Calculated properties

Formula & Case & Functional & Remark & Result \\
\hline
gaseous SnI4 & name: tin tetraiodide & binary-encounter-Bethe (BEB) theory on G0W0 levels//ωB97X-D3(BJ) & not checked against measurements & total cross section for ionization by electron impact at 10 eV 0.0524 Å²; total cross section for ionization by electron impact at 12 eV 2.86 Å²; total cross section for ionization by electron impact at 15 eV 8.21 Å²; total cross section for ionization by electron impact at 20 eV 14.9 Å²; total cross section for ionization by electron impact at 30 eV 22.3 Å²; total cross section for ionization by electron impact at 50 eV 25.8 Å² \\
wurtzite aluminum nitride & boron–carbon defect pair (BAl–CN), charge 0, spin 1/2, about C1 symmetry, nucleus: Al with 3 N at 1.87 to 1.91 Å and 1 C at 2.02 Å, 2.02 Å from the atom with the most spin & DFT-HSE06 & the isotropic part lacks core polarization & a$_{iso}$(²⁷Al) 1.47 MHz; axial part b of the aluminum-27 hyperfine interaction (A∥ = A$_{iso}$ + 2b) 6.43 MHz \\
9.7 nm⁻² geminal-silanol α-quartz SiO$_{2}$(0001) modified by Cl replacement of OH at 9.7 nm⁻² & recoil ejection of OSiCl3 from the surface, OSiCl$_{3}$ launched as a whole along the outward normal, its O having 1 bond to surface Si and lying 2.95 Å below the outermost atom, 1.44 nm² surface cell, T = 0 K & r2SCAN molecular dynamics & not checked against measurements; a weaker kick already tears the group apart; it probably has to squeeze past another atom; the threshold for a recoil of one of its atoms alone could be quite different & recoil energy threshold 20.5 eV; recoil threshold in units of the frozen-atom removal energy 3.62 \\
Cl substituting for Si at the metastable form of the coincidence interface of Si-terminated NiSi2(111) with N-terminated TiN(111) & one solute per 0.88 nm² of interface, lattice-matched at 7:12 surface cells with a 10.9° twist, mismatch strain of -2.8% and -2.8% taken up by TiN & DFT-PBEsol & the same calculation in r2SCAN missed its lab check; an idealized interface, with no sites tried inside the TiN; the clean interface may be only metastable; the conductor would break within itself first; the fracture surfaces are metastable & Δ(2γ_int) per solute atom in the Rice-Wang model, solute on the NiSi$_{2}$ fracture surface (negative = embrittling) -2.86 eV \\